Relaxed structures from a DFT study of Pt(MeCp)Me3 adsorbed on bare NiAl(110)

They can include metastable forms and reference structures, such as a clean host or a free molecule. Learned potentials proposed many of the starting structures, and made any amorphous part.

A slab (Al32C9H16Ni32Pt), relaxed in r2SCAN+rVV10 with the first 32 atoms held:
90
Lattice="11.4299 0 0 -5.7149 8.0822 0 0 0 27" pbc="T T F"
Al 1.429 0 5
Al 4.286 0 5
Al 7.144 0 5
Al 10.001 0 5
Ni 0 2.021 5
Ni 2.857 2.021 5
Ni 5.715 2.021 5
Ni 8.572 2.021 5
Al -1.429 4.041 5
Al 1.429 4.041 5
Al 4.286 4.041 5
Al 7.144 4.041 5
Ni -2.857 6.062 5
Ni 0 6.062 5
Ni 2.857 6.062 5
Ni 5.715 6.062 5
Ni 0 0 7.021
Ni 2.857 0 7.021
Ni 5.715 0 7.021
Ni 8.572 0 7.021
Al -1.429 2.021 7.021
Al 1.429 2.021 7.021
Al 4.286 2.021 7.021
Al 7.144 2.021 7.021
Ni -2.857 4.041 7.021
Ni 0 4.041 7.021
Ni 2.857 4.041 7.021
Ni 5.715 4.041 7.021
Al -4.286 6.062 7.021
Al -1.429 6.062 7.021
Al 1.429 6.062 7.021
Al 4.286 6.062 7.021
Ni -0.025 2.005 8.995
Ni 8.593 2.018 8.982
Al -1.433 4.044 9.019
Al 1.426 4.034 9.005
Al 4.284 4.009 9.004
Al 7.147 4.019 9.015
Ni 2.866 6.036 8.962
Ni 5.729 6.039 9.035
Al -4.315 8.069 9.034
Al 1.452 8.069 9.018
Al 4.306 8.065 9.049
Ni 2.871 1.979 9.061
Ni 5.702 1.989 9.053
Ni -2.865 6.07 9.106
Ni -0.027 6.061 9.077
Al -1.439 8.066 9.142
Ni 2.888 3.964 10.907
Ni 5.699 3.972 10.903
Ni -2.859 4.067 10.92
Ni -0.021 4.072 10.906
Ni 2.899 8.06 10.929
Ni 2.638 0.006 11.045
Al 1.358 2.101 11.007
Al 4.231 5.985 11.041
Ni 0.202 8.061 10.985
Al 7.225 2.033 11.091
Al 9.986 2.039 11.117
Al 1.511 6.002 11.079
Ni 5.686 8.017 11.066
Al 7.083 5.979 11.176
Al 4.308 1.893 11.278
Al -1.416 6.14 11.288
H 11.414 0.009 12.818
C -4.757 7.51 12.982
Pt -1.357 8.008 13.108
H -0.551 5.216 13.22
H 1.957 1.39 13.334
H 3.779 2.735 13.404
H 5.535 4.673 13.406
C 2.065 0.317 13.463
H -2.311 5.324 13.478
H 5.517 2.428 13.582
C -1.366 5.872 13.56
C 4.527 1.985 13.703
H 6.919 0.617 13.761
H 1.043 6.938 13.848
H 4.447 5.935 13.949
C 6.51 6.502 14.021
C 0.537 7.885 14.04
C 5.432 5.488 14.133
H -1.177 6.025 14.624
C -3.249 7.901 14.744
H 4.377 1.836 14.777
C -3.984 6.74 15.021
H 5.427 5.049 15.132
H 0.306 7.955 15.11
H 3.056 0.352 15.473
H -3.897 6.143 15.919

A slab (Al32C9H16Ni32Pt), relaxed in r2SCAN+rVV10 with the first 32 atoms held:
90
Lattice="11.4299 0 0 -5.7149 8.0822 0 0 0 27" pbc="T T F"
Al 1.429 0 5
Al 4.286 0 5
Al 7.144 0 5
Al 10.001 0 5
Ni 0 2.021 5
Ni 2.857 2.021 5
Ni 5.715 2.021 5
Ni 8.572 2.021 5
Al -1.429 4.041 5
Al 1.429 4.041 5
Al 4.286 4.041 5
Al 7.144 4.041 5
Ni -2.857 6.062 5
Ni 0 6.062 5
Ni 2.857 6.062 5
Ni 5.715 6.062 5
Ni 0 0 7.021
Ni 2.857 0 7.021
Ni 5.715 0 7.021
Ni 8.572 0 7.021
Al -1.429 2.021 7.021
Al 1.429 2.021 7.021
Al 4.286 2.021 7.021
Al 7.144 2.021 7.021
Ni -2.857 4.041 7.021
Ni 0 4.041 7.021
Ni 2.857 4.041 7.021
Ni 5.715 4.041 7.021
Al -4.286 6.062 7.021
Al -1.429 6.062 7.021
Al 1.429 6.062 7.021
Al 4.286 6.062 7.021
Al 7.139 0.015 9.028
Ni 0.025 2.004 8.972
Al -1.413 4.035 9.026
Al 1.424 4.035 8.993
Al 4.26 4.046 9.009
Ni 5.735 6.047 9.042
Ni 0.018 6.065 8.986
Ni 2.836 6.073 8.974
Al -4.282 8.066 9.02
Al -1.435 8.066 9.031
Al 4.293 8.076 9.009
Ni 2.885 2.006 9.058
Ni 5.681 2.021 9.113
Ni 8.553 2.021 9.07
Al 7.142 4.025 9.102
Ni -2.879 6.039 9.06
Ni 5.712 0.018 10.917
Ni 8.585 0.025 10.896
Ni 0.064 4.033 10.913
Ni 2.78 4.032 10.882
Ni 5.552 4.02 10.94
Ni -2.878 8.016 10.927
Ni 5.735 8.01 10.914
Ni -2.715 4.038 10.987
Al -1.34 1.989 11.053
Al 1.399 1.964 11.094
Al -1.358 6.069 11.089
Al 1.435 6.083 11.138
Al 4.219 6.077 11.056
Al 7.159 2.079 11.264
Al 7.129 5.929 11.324
Al 4.236 1.959 11.43
H 8.294 1.219 13.105
Pt 7.175 3.897 13.113
H -3.793 6.78 13.23
H 3.03 2.835 13.304
H 6.556 1.143 13.479
C 7.444 1.784 13.517
C 4.086 2.608 13.501
H 4.565 4.792 13.498
C 7.03 5.972 13.675
H -1.669 3.221 13.758
C 4.887 3.815 13.826
H -1.838 4.985 13.815
H 6.009 6.353 13.759
H -1.65 7.758 13.933
C -2.337 4.039 14.022
H 2.615 0.4 14.6
C 4.316 1.687 14.598
H 7.687 1.922 14.571
C 3.7 0.345 14.723
H -3.971 5.886 14.677
C 5.517 3.578 15.067
H -2.582 3.981 15.088
C 5.187 2.272 15.5
H 6.042 4.314 15.659
H -1.795 7.971 15.689
H 5.553 1.798 16.402
